{"formula": "In₈CuLa₂", "sg": "P4/mmm", "xc": "DFT (r2SCAN)", "remark": "metallic, and in good metals electrons carry most of the heat", "Pugh ratio (K/G)": 2.18, "longitudinal acoustic velocity [km/s]": 3.52, "transverse acoustic velocity [km/s]": 1.88, "Debye velocity [km/s]": 2.10, "Debye temperature [K]": 212, "glass limit of κ_lat [W/m·K]": 0.47}